Simulation summary

Compound & Space group & Case & Method & ρ(300 K) [μΩ cm] & expt. \\
\hline
ZnPd₇ & Fm-3m, #225 & - & DFT-PBEsol & 9.2 & - \\
Nb7V & I4/mmm & - & DFT-PBEsol & 26.8 & - \\
TiNbSnC & P-6m2 & - & DFT-PBEsol & 26.2 & - \\
ZnPd₆W & P4/mmm, #123 & - & DFT (r2SCAN) & 42.1 & - \\
SnMo₂C & P-6m2, #187 & constrained to the Mo₂GaC lattice & DFT-PBEsol & 25.4 & - \\
GaTiSb & P4/nmm, #129 & - & DFT (r2SCAN) & 65.0 & - \\
RhWV₂ & P4/mmm, #123 & constrained to the Ti₂WRh lattice & DFT-PBEsol & 75.6 & - \\
Al & Fm-3m, #225 & - & DFT (r2SCAN) & 2.2 & resistivity = 2.8 μΩ cm (bulk value) \\
NaBaNb2O6 & P4/mmm & - & DFT (r2SCAN) & 16.6 & - \\
TaMoCN & P-3m1 & - & DFT (r2SCAN) & 35.9 & - \\
Ru₂ZrSi₂ & I4/mmm, #139 & - & DFT (r2SCAN) & 20.5 & - \\
MoSi & P4/nmm, #129 & - & DFT-PBEsol & 17.2 & - \\
ZnV₃C₂ & P6₃/mmc, #194 & - & DFT-PBEsol & 33.1 & - \\
PtW & P4/nmm, #129 & - & DFT (r2SCAN) & 12.8 & - \\
Nb2SiC & P63/mmc & - & DFT (r2SCAN) & 18.7 & - \\
Mg3ZnGa2Al3 & P-62m & - & DFT-PBEsol & 11.1 & - \\
IrLi₂Sb & F-43m, #216 & - & DFT-PBEsol & 17.9 & - \\
V4NiGaC2 & P-6m2 & - & DFT-PBEsol & 44.7 & - \\
MoTa₂NbB₄ & Amm2, #38 & - & DFT-PBEsol & 13.4 & - \\
IrSb2 & Fm-3m & - & DFT-PBEsol & 15.6 & - \\
LaCu2P2 & P-3m1 & - & DFT-PBEsol & 21.4 & - \\
AlCuNiZr & P-3m1, #164 & - & DFT-PBEsol & 30.3 & - \\
Al₂Y₆C & Fm-3m, #225 & - & DFT-PBEsol & 71.6 & - \\
AgMo & P2₁/m, #11 & - & DFT-PBEsol & 16.3 & - \\
Al₅TiRh₄ & P4/mmm, #123 & constrained to the Rh₄CuAl₅ lattice & DFT (r2SCAN) & 14.9 & - \\
Ir₃Ru & Cmmm, #65 & - & DFT-PBEsol & 5.4 & - \\
Mo₅VGe₂ & P-4m2, #115 & constrained to the TiMo₅Ge₂ lattice & DFT (r2SCAN) & 23.9 & - \\
NiTa₃ & Pm-3n, #223 & - & DFT-PBEsol & 65.7 & - \\
La2Al3Ge & Pmm2 & - & DFT (r2SCAN) & 42.4 & - \\
Hf2RuZn & P4/mmm & - & DFT-PBEsol & 25.1 & - \\
MoZrHfN₂ & R3m, #160 & - & DFT (r2SCAN) & 57.9 & - \\
Ni₂ZrP₂ & I4/mmm, #139 & - & DFT-PBEsol & 40.9 & - \\